{"compound": "monoclinic AgPtF5", "space_group": "C2/c, #15", "system": "(13-1) face, terminated by half a layer of F over F, half a layer of F and F", "method": "r²SCAN", "average surface stress (fxx + fyy)/2 (positive in tension) [N/m]": -0.2}
{"compound": "RuAsTe", "space_group": "P21/c", "system": "(010) surface, ending in As over Te", "method": "r²SCAN", "outward displacement of the outermost As atoms relative to the slab centre [Å]": -0.01}
{"compound": "orthorhombic SrPdBi", "space_group": "Pnma, #62", "system": "isolated Cu impurity", "method": "r2SCAN+rVV10", "remark": "it replaces Pd", "dissolution energy at saturation [eV]": 0.30, "solute misfit volume [Å³ per solute atom]": -1.4}
{"compound": "cubic ordered AlSb0.125As0.875", "space_group": "F-43m, #216", "system": "Si dopant on an Al site (SiAl), site 16e at 0.13 0.13 0.13", "method": "HSE06", "(+1/0) CTL above the VBM [eV]": 1.66, "donor ionization energy (+1/0) [eV]": 0.04}
{"compound": "SrCa3O4", "space_group": "Pm-3m", "system": "Sr vacancy", "method": "r2SCAN with HSE06 band edges", "remark": "further charges may be stable", "(−1/−2) CTL above the VBM [eV]": 1.55, "(−1/−2) CTL below the CBM [eV]": 3.48}
{"compound": "m-HfO2", "system": "N dopant on an O site (NO)", "method": "HSE06", "remark": "the host may rearrange around N_O(+6); N_O(+6) may not be converged; N_O(+5) may not be converged", "(+6/+5) CTL above the VBM [eV]": 0.22, "(+6/+5) CTL below the CBM [eV]": 5.47}
{"compound": "AgCuBr2", "space_group": "Cm", "method": "r2SCAN+rVV10", "exfoliation energy per unit area [meV/Å^2]": 11.6, "per-atom exfoliation energy [meV/atom]": 43, "exfoliation energy for a more favorable stacking order [meV/Å^2]": 16.8, "vacuum level shift ΔE_vac across the layer [eV]": 0.03, "overall nucleus-to-nucleus thickness of the 2D sheet [Å]": 3.66}
{"compound": "monoclinic C14H10Li2O6", "space_group": "P21/c, #14", "system": "(10-3) face, terminated by H (out of C2H2O) over H (out of C2H2), C (out of C2H2O4), half a layer of C2H2, C, O (out of C2H2O), LiC, C2H2 (out of C2H2O), C4H4O4 (out of C6H6O4), C, C2HO (out of C2H2O) and LiC", "method": "r2SCAN+rVV10", "calculated band gap energy at the crystal face [eV]": 1.23}